At the PBEsol ΔSCF on r2SCAN+rVV10 geometries level, a surface Mo atom (bonded to 10 Mo, and to C and Co of the adsorbate; 0.1 Å above the adsorbate-free surface's top heavy atom; one of 2 alike) beside intact adsorbed CoCp2 on clean Mo(110) surface (adsorbed at an areal density of 0.89/nm²) (remark: its lab check passed, but had no case like this; partly dissociated, with a bond stretched by over 18%) shows a core-level Mo 3d5/2 binding energy (from the Fermi level, calibrated to one measured line) of 227.87 eV and a core-level Mo 3d5/2 binding-energy shift (relative to the substrate's own line) of -0.03 eV.